First-principles data

According to DFT (PBE), a (112̄0) slab of hexagonal HfWN₂ (P6̄m2, hexagonal) (8.8-Å-thick slab) has a density of states within about 0.2 eV of the Fermi level of 0.475 states/eV per atom.
At the r2SCAN+rVV10 level, a two-dimensional structure of 1T-TiSe₂ (1 layer thick) shows a density of states within about 0.2 eV of the Fermi level of 0.255 states/eV per atom.
At the RPBE level, the (11-20) surface of ZrTiCS (R3m) (10.0 Å film) shows a density of states within about 0.2 eV of the Fermi level of 0.364 states/eV per atom.
At the DFT (PBE) level, a (110) slab of W (4.5-Å-thick slab) shows a density of states within about 0.2 eV of the Fermi level of 0.946 states/eV per atom.